First-principles data

Li4SeO5 (C2/c, #15), Cu_i, at the allowed chemical potentials that minimize its formation energy | r2SCAN with HSE06 band edges (remark: further charges may be stable) | formation energy ΔEf with the Fermi level at the center of the bandgap 3.14 eV
Li2LaTa2O7 (I4/mmm, #139), (101) surface, top layer a half-occupied layer of La, then O | r2SCAN | electron work function 2.60 eV
Sr3Ga3Ge2NbO14 (P321, #150), (10-10) surface, top layer O, then Sr, from the bulk band edges | HSE06 | conduction band minimum below the vacuum level 2.98 eV
In2TeSe2 (I41md, #109), V_Te^0, Te-rich limit | r2SCAN+rVV10 | defect formation enthalpy ΔHf 1.58 eV
Ba2TeSe2 (I4/mmm, #139), Br_Se | DD-RSH-CAM (remark: further charges may be stable) | transition level ε(+/−) measured from the VBM 1.49 eV | transition level ε(+/−) measured down from the CBM 0.77 eV
BN (F-43m), Be on B's site next to C on B's site | HSE06 | metastable transition level ε(−/2−) measured from the VBM 5.45 eV | metastable transition level ε(−/2−) measured down from the CBM 0.34 eV
L12 Fe3Ga (Pm-3m, #221), (111) surface, top layer Fe3Ga, then Fe3Ga | r2SCAN | γ_surf 1.99 J/m^2
K2Na2IrO4 (P21/c, #14), (001) surface, top layer a half-occupied layer of K, then O, Na2O, KIrO, O, O, KIrO, Na2O, O and 2 K | r2SCAN | isotropic part of the surface stress tensor (positive for tension) -0.2 N/m
AgCdGaTe3 (Cm), (010) surface, ending in AgCdGaTe3 over AgCdGaTe3 | r2SCAN+rVV10 | outward relaxation of surface Ga atoms relative to the slab center -0.62 Å | outward relaxation of surface Cd atoms relative to the slab center -0.62 Å | outward relaxation of surface Ag atoms relative to the slab center -0.65 Å
Cu2MoSe4 (P-42m, #111), V_Mo | HSE06 | transition level ε(+/0) measured from the VBM 0.22 eV | transition level ε(+/0) measured down from the CBM 1.13 eV | transition level ε(0/−) measured from the VBM 0.87 eV | transition level ε(0/−) measured down from the CBM 0.49 eV
Fe2VSe4 (C2/m, #12), (20-1) surface, top layer Se, then Se and Fe | r2SCAN | γ_surf 0.06 J/m^2
InGeS3 (P-31m), As on S's site | r2SCAN+rVV10 with HSE06 band edges | transition level ε(3+/2+) measured from the VBM 0.35 eV | transition level ε(3+/2+) measured down from the CBM 1.56 eV | transition level ε(2+/+) measured from the VBM 0.59 eV | transition level ε(2+/+) measured down from the CBM 1.32 eV | transition level ε(+/0) measured from the VBM 0.99 eV | transition level ε(+/0) measured down from the CBM 0.92 eV
4H-silicon carbide, (Cl_C–H_i) defect complex | HSE06 | total magnetic moment in charge state +2 0 μ_B | total magnetic moment in charge state +1 1 μ_B | total magnetic moment in charge state 0 0 μ_B | total magnetic moment in charge state -1 1 μ_B
Zn3InAlO6 (R3m, #160), (11-20) surface, top layer Zn3InAlO6, then Zn3InAlO6 | r2SCAN | outward relaxation of surface Zn atoms relative to the slab center -0.23 Å | outward relaxation of surface In atoms relative to the slab center -0.04 Å | outward relaxation of surface Al atoms relative to the slab center -0.25 Å
cristobalite-like germanium diselenide (I-42d, #122), F_Se | DD-RSH-CAM | PL FWHM (300 K, electron capture, initial charge 0) 0.48 eV
SrxCa1−xTa2O6 (x = 0.333) (Pnma, #62), configurationally random alloy | r2SCAN | heat of formation -3.29 eV/atom
ScMnGe (P-62m, #189), (10-10) surface, top layer Ge, then Sc | r2SCAN | electron work function 4.16 eV
GdO2 (C2/m, #12), (001) surface, top layer O, then Gd, from the bulk band edges | HSE06 | E_vac − E_VBM 6.52 eV
SrMgGe (Pnma), V on Mg's site | r2SCAN with HSE06 band edges | no. of unpaired electrons for defect charge +1 2 | no. of unpaired electrons for defect charge 0 3 | no. of unpaired electrons for defect charge -1 4
NbMnP (Pnma, #62), (100) surface, top layer a half-occupied layer of P, then Mn | r2SCAN | electron work function 4.36 eV
PuCl2 (P-3m1) | r2SCAN+rVV10 | energy of exfoliation 14.4 meV/Å² | per-atom exfoliation energy 58 meV atom⁻¹ | monolayer ionization energy 4.57 eV
Sr3Cu2Sc2O5S2 (I4/mmm), (101) surface, ending in half a plane of Sr over O, from the bulk band edges | HSE06 | conduction band minimum below the vacuum level 0.62 eV
ErCo2Si2 (I4/mmm, #139), V_Si^0, Si-rich limit | r2SCAN | defect formation energy without geometry optimisation 4.02 eV | change in the non-4f part of the net moment 0.0 μ_B
Mg2Cu (Fddd, #70), (010) surface, top layer Mg, then Mg2Cu2 | r2SCAN | outward relaxation of surface Mg atoms relative to the slab center 0.02 Å
magnesium peroxide (Pa-3, #205), N_O, chemical potentials set by the host's decomposition products | r2SCAN with HSE06 band edges | defect formation energy ΔHD,q (q = +1, EF = EV) 2.77 eV | defect formation energy ΔHD,q (q = 0, EF = EV) 4.28 eV | defect formation energy ΔHD,q (q = -1, EF = EV) 7.16 eV
alpha-aluminium arsenate, H_i | r2SCAN with HSE06 band edges | ZPL for capture of a valence-band hole (initial charge state 0) 4.16 eV | reorganisation energy λ for hole capture by a centre of charge 0 2.32 eV | PL peak position for radiative hole capture by the 0 charge state 1.84 eV | FWHM at room temperature of the luminescence from hole capture by a centre of charge 0 0.93 eV
Y3GaO (Cmcm, #63), (001) surface, top layer a half-occupied layer of O, then Y | r2SCAN | isotropic part of the surface stress tensor (positive for tension) -0.8 N/m
Ba3InSe4Br (I4/mcm, #140), vanadium substituting for indium, at the allowed chemical potentials that minimize its formation energy | r2SCAN+rVV10 with HSE06 band edges | formation energy ΔEf with the Fermi level at the center of the bandgap 0.54 eV
sodium tetrahydrogallate (Cmcm, #63), (010) surface, top layer 2 H, then NaGa | r2SCAN | γ_surf 0.13 J/m^2
Zr2O(AsO4)2 (C2/m), (001) surface, ending in ZrO3 over OAs | r2SCAN | outward relaxation of surface Zr atoms relative to the slab center -0.32 Å
GaP (F-43m), Ar migration by the interstitial mechanism, zinc-blende, charge 0 | r2SCAN | migration barrier in all three dimensions 0.86 eV
RuPS (P21/c, #14), (010) surface, top layer PS, then 2 Ru, from the bulk band edges | r2SCAN | conduction band minimum below the vacuum level 4.68 eV